Relaxed structures from a DFT study of the reaction O-H* + Sn(NMe2)4 → O-Sn(NMe2)3* + HNMe2 (first ligand exchange) on hydroxylated wurtzite ZnO(10-10), with 3.0 terminal OH, 3.0 bridging OH and 3.0 H2O per nm²

They can include metastable forms and reference structures, such as a clean host or a free molecule. Learned potentials proposed many of the starting structures, and made any amorphous part.

A slab (C6H49N3O80SnZn64), relaxed in r2SCAN+rVV10 with the first 88 atoms held:
203
Lattice="12.9027 0 0 0 10.3924 0 0 0 32.5" pbc="T T F"
H 1.854 4.167 6.003
H 8.318 4.17 6.008
H 1.847 9.373 6
H 8.319 9.37 6.008
H 6.069 4.037 6.57
H 12.515 4.037 6.569
H 6.075 9.238 6.571
H 12.517 9.236 6.568
O 1.286 4.003 6.761
O 5.088 4.026 6.765
O 7.744 4.007 6.762
O 11.533 4.026 6.764
O 1.282 9.206 6.76
O 5.092 9.226 6.764
O 7.747 9.205 6.763
O 11.533 9.224 6.76
H 4.942 3.122 7.176
H 11.389 3.121 7.174
H 4.946 8.321 7.171
H 11.388 8.32 7.169
H 1.544 2.453 7.562
H 7.999 2.456 7.565
H 1.546 7.647 7.561
H 8.002 7.651 7.565
O 4.84 1.925 8.349
O 11.291 1.925 8.347
Zn 1.596 5.087 8.326
Zn 8.048 5.091 8.327
O 4.841 7.121 8.347
O 11.292 7.121 8.347
Zn 1.595 10.286 8.326
Zn 8.048 10.287 8.33
Zn 4.858 0.016 8.388
Zn 11.307 0.016 8.384
O 1.598 1.899 8.387
O 8.049 1.902 8.389
Zn 4.857 5.212 8.388
Zn 11.308 5.212 8.388
O 1.599 7.095 8.386
O 8.051 7.097 8.39
Zn 3.285 2.573 9.286
Zn 6.37 2.577 9.334
Zn 9.738 2.574 9.289
Zn 12.822 2.575 9.333
O 3.223 4.545 9.29
O 9.675 4.546 9.292
Zn 3.287 7.769 9.285
Zn 6.372 7.772 9.333
Zn 9.739 7.77 9.288
Zn 12.823 7.772 9.332
O 3.223 9.742 9.289
O 9.676 9.742 9.292
O 0.008 4.541 9.365
O 6.46 4.542 9.366
O 0.007 9.737 9.365
O 6.46 9.737 9.367
O 3.217 1.942 11.145
O 9.669 1.943 11.146
O 3.217 7.139 11.144
O 9.669 7.139 11.147
O 0 1.941 11.18
O 6.451 1.942 11.181
Zn 0.002 5.164 11.217
Zn 3.221 5.161 11.169
Zn 6.453 5.164 11.218
Zn 9.673 5.161 11.171
O 0 7.138 11.18
O 6.451 7.138 11.181
Zn 0.001 10.359 11.217
Zn 3.221 10.357 11.169
Zn 6.452 10.36 11.218
Zn 9.673 10.357 11.171
Zn 1.617 2.58 12.08
Zn 4.825 2.575 12.082
Zn 8.068 2.58 12.08
Zn 11.278 2.576 12.082
O 1.624 4.546 12.136
O 4.824 4.545 12.131
O 8.075 4.546 12.136
O 11.277 4.545 12.132
Zn 1.617 7.776 12.079
Zn 4.826 7.771 12.081
Zn 8.068 7.777 12.08
Zn 11.279 7.772 12.082
O 1.623 9.742 12.136
O 4.824 9.74 12.131
O 8.075 9.743 12.136
O 11.276 9.74 12.132
O 4.854 7.146 13.95
O 1.593 7.154 13.947
O 1.596 1.964 13.954
O 4.85 1.966 13.958
O 8.045 1.965 13.956
O 11.288 1.965 13.955
Zn 1.611 5.187 13.997
Zn 4.843 5.175 13.993
Zn 8.057 5.187 13.996
Zn 11.304 5.175 13.996
O 11.284 7.147 13.953
O 8.042 7.157 13.955
Zn 1.602 10.385 13.987
Zn 4.857 10.386 13.974
Zn 8.057 10.388 13.988
Zn 11.277 10.385 13.976
Zn 3.226 7.769 14.848
Zn 3.22 2.596 14.864
Zn 6.45 2.586 14.931
Zn 9.663 2.585 14.881
Zn 12.895 2.603 14.899
O 3.221 4.564 14.924
O 9.676 4.556 14.908
Zn 6.445 7.768 14.932
Zn 9.662 7.777 14.874
Zn 12.89 7.758 14.906
O 3.233 9.74 14.857
O 6.457 9.749 14.928
O 12.888 9.736 14.89
O 9.667 9.751 14.905
O 0.014 4.576 14.971
O 6.454 4.562 14.951
Zn 3.332 0.01 16.684
Zn 12.79 0.018 16.727
O 3.229 1.969 16.709
O 9.656 1.959 16.729
O 3.203 7.131 16.693
O 9.657 7.157 16.724
O 6.446 1.958 16.807
O 12.866 1.986 16.768
Zn 3.287 5.166 16.794
Zn 6.366 5.193 16.819
Zn 9.763 5.192 16.753
O 12.897 7.136 16.791
O 6.423 7.166 16.814
Zn 6.393 10.376 16.785
Zn 9.739 10.386 16.75
Zn 12.891 5.159 16.869
O 1.611 9.785 17.505
Zn 1.635 7.788 17.608
Zn 1.613 2.462 17.718
Zn 4.813 2.626 17.714
Zn 11.254 2.643 17.705
O 8.075 4.516 17.696
Zn 4.774 7.821 17.736
Zn 11.267 7.83 17.686
O 4.827 9.733 17.711
O 8.07 9.705 17.702
O 11.282 9.739 17.724
Zn 8.07 2.512 17.77
O 1.662 4.474 17.799
O 4.831 4.532 17.775
O 11.288 4.55 17.758
Zn 8.062 7.694 17.765
H 1.652 10.284 18.372
H 8.139 5.073 18.518
H 8.124 10.261 18.524
H 4.713 0.475 18.838
H 1.871 4.705 18.778
H 11.193 0.537 18.894
H 11.194 5.753 18.917
H 4.56 5.808 18.965
O 1.826 1.3 19.256
O 4.561 1.368 19.296
O 8.396 1.425 19.33
O 11.054 1.437 19.32
O 8.412 6.614 19.324
O 4.403 6.721 19.32
O 11.056 6.66 19.326
H 3.591 1.357 19.494
H 10.073 1.449 19.52
H 10.073 6.673 19.521
O 1.779 7.68 19.526
H 1.153 1.385 19.938
H 0.965 7.82 20.028
H 7.828 1.578 20.09
H 7.832 6.749 20.08
H 0.434 3.746 20.438
H 4.09 3.849 20.459
N 2.231 4.847 20.46
H 2.688 2.807 20.702
H 0.228 5.488 20.679
C 3.114 3.781 20.947
C 0.858 4.633 20.93
Sn 3.03 6.721 20.913
H 5.787 5.317 21.007
H 1.726 9.508 21.362
H 6.588 6.794 21.578
C 5.87 5.998 21.853
H 3.272 3.822 22.034
H 0.793 4.468 22.013
N 4.591 6.541 22.239
N 1.672 7.588 22.225
C 1.489 9.023 22.312
H 0.446 9.265 22.563
H 6.319 5.447 22.692
H 5.487 8.284 23.061
H 2.119 9.492 23.089
C 4.741 7.51 23.304
H 1.727 5.895 23.473
C 1.421 6.943 23.496
H 3.797 8.009 23.51
H 0.349 6.972 23.738
H 5.072 7.021 24.231
H 1.954 7.416 24.337
